Q: What does PBEsol ΔSCF on r2SCAN geometries give for substitutional rhodium on the hafnium site (Rh_Hf) in ordered Hf0.5Zr0.5O2 in Pc (polar orthorhombic phase, Hf and Zr in alternate (001) planes, charge -1, atom: Hf with 7 O at 2.02 to 2.29 Å, 3.8 Å from the defect) (remark: such values missed their lab check, which had only other elements; the frozen core may make Hf's shifts 10 to 20% too large)?
A: The Hf 4f core-level shift (CLS) referenced to the ideal bulk crystal is -0.35 eV.

Task: estimate the PBEsol ΔSCF on r2SCAN geometries result for a Hf atom (bonded to 4 O at 2.02 to 2.30 Å, 1 C at 2.06 Å and 1 N at 2.19 Å; bonded to the added C; 2.3 Å into the monoclinic HfO2(010) from the electrode's outer plane) at C on O's site (2.2 Å into the monoclinic HfO2(010) from the electrode's outer plane) in a stack of TiN(001)/monoclinic HfO2(010)/TiN(001) capacitor (remark: atoms' shifts narrowly missed their lab check; one small model of the interface; the stack has a lower, rebuilt form; includes a wider rearrangement of the stack; without the defect, a final state screened by an electron from the metal, up to 1 eV under the poorly screened one; the frozen core made Hf's shifts 21% too large in test molecules).
Answer: ΔEB(Hf 4f) relative to the same atom in the defect-free system -0.92 eV, Hf 4f core-level shift in the initial-state approximation, with respect to the same atom in the absence of the defect -0.75 eV and final-state contribution to the Hf 4f core-level shift relative to the same atom without the defect -0.17 eV

Q: What does PBEsol ΔSCF on r2SCAN geometries give for substitutional tellurium on the oxygen site (Te_O) in monoclinic HfO2 (charge 0, on the O site with 3 Hf at 2.04 to 2.14 Å, atom: Hf with 6 O at 2.02 to 2.38 Å and 1 Te at 2.58 Å, 2.6 Å from the defect) (remark: such values missed their lab check, which had only other elements; the frozen core may make Hf's shifts 10 to 20% too large)?
A: The Hf 4f core-level shift (CLS) referenced to the ideal bulk crystal is -0.46 eV.

Q: What does HSE06 ΔSCF give for a Hf atom (bonded to 7 O at 1.98 to 2.41 Å; 1.7 Å into the amorphous HfO2 from the SiO2/HfO2 interface nearest the channel's upper face) in a stack of HfO2/SiO2 on Si(001) (model 2) (remark: atoms' shifts narrowly missed their lab check; one small model of the interface; a final state kept from drawing electrons into an empty level; the frozen core made Hf's shifts 21% too large in test molecules)?
A: The Hf 4f CLS vs. mean BE inside a-HfO2 is 0.18 eV.

Q: What does r2SCAN ΔSCF on HSE06 geometries give for a Hf atom (bonded to 6 O at 1.99 to 2.61 Å; 3.7 Å from the defect's centre; 0.6 Å into the amorphous HfO2 from the interface) at an O vacancy (charge +1; spin moment 1 μB; 4.1 Å into the amorphous HfO2 from the interface) in a stack of amorphous HfO2 on amorphous Al2O3 (remark: atoms' shifts narrowly missed their lab check; one small model of the interface; the mean of any spin-split line; includes a wider rearrangement of the stack; includes a move of the unpaired electrons, which photoemission may not show; the frozen core made Hf's shifts 21% too large in test molecules)?
A: The ΔEB(Hf 4f) relative to the same atom in the defect-free system is -0.65 eV.

Task: estimate the PBEsol ΔSCF on HSE06 geometries result for a Hf atom (bonded to 5 O at 1.96 to 2.24 Å; 2.1 Å from the defect's centre; 0.6 Å into the amorphous HfO2 from the interface) at an O vacancy with added NH (charge +4; 0.4 Å into the amorphous InGaZn4O7 from the interface) in a stack of amorphous HfO2 on amorphous InGaZn4O7 (remark: atoms' shifts narrowly missed their lab check; one small model of the interface; includes a wider rearrangement of the stack; atoms move off their sites; the passivant doesn't stay bonded at the defect; the frozen core made Hf's shifts 21% too large in test molecules).
Answer: Hf 4f core-level shift with respect to the mean binding energy in the interior of a-HfO2 without the defect 0.32 eV, hafnium 4f chemical shift excluding final-state screening, referred to the average photoemission line inside the amorphous HfO2 film without the defect 0.33 eV and screening contribution to the Hf 4f binding-energy shift with respect to the average inside the a-HfO2 without the defect -0.01 eV

Q: What does PBEsol ΔSCF on r2SCAN geometries give for a Hf atom (bonded to 5 O at 2.07 to 2.56 Å and 1 N at 2.14 Å; bonded to the added N; 2.7 Å into the orthorhombic Hf0.5Zr0.5O2 from the electrode's outer plane that the polarization points away from) at N on O's site (1.4 Å outside the electrode's outer plane that the polarization points away from) in a stack of orthorhombic Hf0.5Zr0.5O2 between TiN(111) electrodes (remark: atoms' shifts narrowly missed their lab check; one small model of the interface; the stack's own moments are left out; without the defect, a final state screened by an electron from the metal, up to 1 eV under the poorly screened one; a final state screened by an electron from the metal, up to 1 eV under the poorly screened one; the frozen core made Hf's shifts 21% too large in test molecules)?
A: The ΔEB(Hf 4f) relative to the same atom in the defect-free system is -0.19 eV, the Hf 4f core-level shift in the initial-state approximation, with respect to the same atom in the absence of the defect is -0.26 eV and the final-state contribution to the Hf 4f core-level shift relative to the same atom without the defect is 0.07 eV.

Task: estimate the r2SCAN ΔSCF on HSE06 geometries result for a Hf atom (bonded to 1 H at 1.96 Å and 6 O at 2.00 to 2.42 Å; bonded to the added H; 0.4 Å into the amorphous HfO2 from the interface) at interstitial H (charge -1; 0.9 Å into the amorphous SiO2 from the interface) in a stack of a-HfO2-coated a-SiO2 (remark: atoms' shifts narrowly missed their lab check; one small model of the interface; the frozen core made Hf's shifts 21% too large in test molecules; not converged with the cell's size).
Answer: Hf 4f core-level shift with respect to the mean binding energy in the interior of a-HfO2 without the defect -0.62 eV

Task: estimate the r2SCAN ΔSCF on HSE06 geometries result for a Hf atom (bonded to 6 O at 1.95 to 2.39 Å and 1 H at 1.97 Å; bonded to the added H; 1.4 Å into the orthorhombic Hf0.5Zr0.5O2 from the interface) at interstitial H (charge -1; 1.1 Å into the orthorhombic Hf0.5Zr0.5O2 from the interface) in a stack of interface model of orthorhombic Hf0.5Zr0.5O2(100) on a-SiO2 (remark: atoms' shifts narrowly missed their lab check; one small model of the interface; the alloy is an ordered stand-in; the frozen core made Hf's shifts 21% too large in test molecules).
Answer: ΔEB(Hf 4f) relative to the same atom in the defect-free system -0.43 eV

Task: estimate the LAK ΔSCF on r2SCAN geometries result for a Hf atom (bonded to 6 O at 1.99 to 2.11 Å; 2.9 Å into the monoclinic HfO2(010) from the electrode's outer plane) in a stack of monoclinic HfO2(010) sandwiched between W(110) electrodes with 5.6 additional O atoms/nm² (remark: atoms' shifts narrowly missed their lab check; one small model of the interface; a final state screened by an electron from the metal, up to 1 eV under the poorly screened one; the shift's zero is unsure by a few tenths of an eV; the frozen core made Hf's shifts 21% too large in test molecules).
Answer: Hf 4f core-level shift with respect to the mean binding energy 3–5.5 Å from the metal in m-HfO2(010) 0.01 eV

Q: What does r2SCAN ΔSCF on HSE06+D3(BJ) geometries give for a Hf atom (bonded to 1 F at 1.91 Å and 7 O at 2.06 to 2.66 Å; bonded to the added F; 2.7 Å into the amorphous HfO2 from the interface) at an O dangling bond (backed by one Hf) with F in place of the O (charge 0; 1.3 Å into the amorphous HfO2 from the interface) in a stack of amorphous HfO2 on monolayer WSe2 (remark: atoms' shifts narrowly missed their lab check; one small model of the interface; the frozen core made Hf's shifts 21% too large in test molecules)?
A: The Hf 4f core-level shift with respect to the mean binding energy in the interior of a-HfO2 without the defect is 0.14 eV.

Q: What does PBEsol ΔSCF on r2SCAN geometries give for a Hf atom (bonded to 5 O at 2.05 to 2.15 Å; 2.2 Å from the defect's centre; 2.8 Å into the amorphous HfO2 from the electrode's outer plane) at an O vacancy (1.8 Å into the amorphous HfO2 from the electrode's outer plane) in a stack of non-crystalline HfO2 confined between the (001) faces of two Ti3AlC electrodes (remark: atoms' shifts narrowly missed their lab check; one small model of the interface; the stack's own moments are left out; without the defect, a final state screened by an electron from the metal, up to 1 eV under the poorly screened one; a final state screened by an electron from the metal, up to 1 eV under the poorly screened one; the frozen core made Hf's shifts 21% too large in test molecules)?
A: The ΔEB(Hf 4f) relative to the same atom in the defect-free system is -0.26 eV, the Hf 4f core-level shift in the initial-state approximation, with respect to the same atom in the absence of the defect is 0.09 eV and the final-state contribution to the Hf 4f core-level shift relative to the same atom without the defect is -0.35 eV.

Q: What does HSE06 ΔSCF give for a Hf atom (bonded to 6 O at 2.03 to 2.12 Å; 2.8 Å into the amorphous HfO2 from the interface) in a stack of a-HfO2-coated a-In2O3 (remark: atoms' shifts narrowly missed their lab check; one small model of the interface; the frozen core made Hf's shifts 21% too large in test molecules)?
A: The Hf 4f CLS vs. mean BE inside a-HfO2 is -0.58 eV.

Q: What does r2SCAN ΔSCF on HSE06+D3(BJ) geometries give for a Hf atom (bonded to 6 O at 1.93 to 2.26 Å; 6.6 Å into the amorphous HfO2 from the interface) in a stack of a-HfO2 on monolayer MoS2 (remark: atoms' shifts narrowly missed their lab check; one small model of the interface; the frozen core made Hf's shifts 21% too large in test molecules)?
A: The Hf 4f CLS vs. mean BE inside a-HfO2 is 0.07 eV.